Calculated properties

crystal & method & result \\
\hline
cubic FeS$_{2}$(100)/tetragonal Si$_{3}$Ge(110) [diamond structure (100)] interface & r2SCAN+rVV10 & shortest interfacial contact distance 2.13 Å; interfacial dipole shift 0.34 eV \\
P4/mmm FeNi(101) on P-3m1 Ge2Sb2Te5(0001) & r2SCAN+rVV10 & shortest interfacial contact distance 2.58 Å; interfacial dipole shift 0.77 eV \\
Fd-3m LaPt2(111) on Fm-3m HfO2(111) & r2SCAN+rVV10 & shortest interfacial contact distance 2.30 Å; interfacial dipole shift 0.35 eV \\
hexagonal Ta$_{4}$AlC$_{3}$(0001)/hexagonal BN(0001) interface & r2SCAN+rVV10 & shortest interfacial contact distance 2.24 Å; interfacial dipole shift 1.48 eV \\
Pm-3m YPt3(100) on P4/nmm NdOCl(001) & r2SCAN+rVV10 & shortest interfacial contact distance 2.70 Å; interfacial dipole shift -0.10 eV \\
P63/mmc Cr2AlC(0001) on R-3 BaSnF6(11-20) & r2SCAN+rVV10 & shortest interfacial contact distance 1.71 Å; interfacial dipole shift -0.46 eV \\
tetragonal MoO$_{2}$(001)/trigonal GaAsO$_{4}$(01-12) interface & r2SCAN+rVV10 & shortest interfacial contact distance 1.89 Å \\
cubic YMg(100)/orthorhombic Na$_{3}$AgO$_{2}$(001) interface & r2SCAN+rVV10 & shortest interfacial contact distance 2.07 Å; interfacial dipole shift 2.56 eV \\